hexagonal elpasolite Cs2NaGaF6 by r²SCAN => wavenumber ν̃ of the most intense IR line 452 cm-1, maximum IR mode intensity 450 km/mol, total infrared intensity 1790 km/mol, maximum polar LO phonon wavenumber 513 cm-1
potassium uranate (K2UO4) [I4/mmm] by r²SCAN => wavenumber ν̃ of the most intense IR line 455 cm-1, maximum IR mode intensity 4168 km/mol, total infrared intensity 6640 km/mol, maximum polar LO phonon wavenumber 782 cm-1